formula & space group & theory & formation energy per atom [eV per atom] \\
\hline
Bi2Sb6Sn3 & R-3m, #166 & r2SCAN+rVV10 & 0.01 \\
LaMgNaO6Po & P21/m, #11 & r2SCAN & -2.16 \\
Ga2Ir2Zn & P4/mbm, #127 & r2SCAN & -0.38 \\
K3CaNp2O9 & P3m1 & r2SCAN+U & -2.70 \\
MoTa3W2 & P4/mmm, #123 & r2SCAN & -0.13 \\
BaGe2YZn2 & P-3m1, #164 & r2SCAN & -0.66 \\
CaLaMnMoO6 & Pc, #7 & r2SCAN+U & -2.81 \\
DyPaPo4 & Imm2, #44 & r2SCAN+rVV10 & -0.94 \\
F6HgPdRb2 & Fm-3m, #225 & r2SCAN & -2.14 \\
Br8LiMn2Rb3 & P-3m1, #164 & r2SCAN+U+rVV10 & -1.61 \\
AlSiTc & P4/nmm, #129 & r2SCAN & -0.68 \\
Y20Si12C & P2/m & r2SCAN & -0.79 \\